ωB97M-V//ωB97X-D3(BJ) predicts that the gas-phase ion-pair formation e⁻ + Mo(NtBu)Cl2 → Mo(NtBu)Cl⁺ + Cl⁻ + e⁻ (remark: not checked against measurements) has an Eth (thermochemical, 0 K) of 7.98 eV. ωB97M-V//ωB97X-D3(BJ) predicts that the gas-phase dissociative electron attachment e⁻ + nPrCHO → CH3CH2CHCHO⁻ + H (parent molecule: butanal) (remark: not checked against measurements) has an Eth (thermochemical, 0 K) of 2.16 eV. PBE0-D3(BJ)//ωB97X-D3(BJ) gives the gas-phase dissociative ionization e⁻ + MoCpCl2 → MoCpCl + Cl⁺ + 2 e⁻ (remark: not checked against measurements) an Eth (thermochemical, 0 K) of 16.88 eV. PBE0-D3(BJ)//ωB97X-D3(BJ) predicts that the gas-phase dissociative ionization e⁻ + InMe2(SMe) → InMe(SMe) + CH3⁺ + 2 e⁻ (remark: not checked against measurements) has an Eth (thermochemical, 0 K) of 12.55 eV. CCSD(T)//ωB97X-D3(BJ) predicts that the gas-phase ion-pair formation e⁻ + SnMe2(SiH3) → SnMe2⁺ + SiH3⁻ + e⁻ (remark: not checked against measurements) has an Eth (thermochemical, 0 K) of 7.99 eV. CCSD(T)//ωB97X-D3(BJ) predicts that the dissociative attachment process e + HfCl(NH2)3 → Cl⁻ + Hf(NH2)3 in the gas phase (remark: not checked against measurements) has an Eth (thermochemical, 0 K) of 1.95 eV. ωB97M-V//ωB97X-D3(BJ) predicts that the gas-phase dissociative electron attachment e⁻ + HfCl(OMe)3 → HfCl(OMe)2⁻ + OCH3 (remark: not checked against measurements) has an Eth (thermochemical, 0 K) of 4.53 eV. r2SCAN-D4//ωB97X-D3(BJ) gives the gas-phase dissociative electron attachment e⁻ + InH2(OSiMe3) → InH2⁻ + OSiMe3 (remark: not checked against measurements) an Eth (thermochemical, 0 K) of 2.60 eV.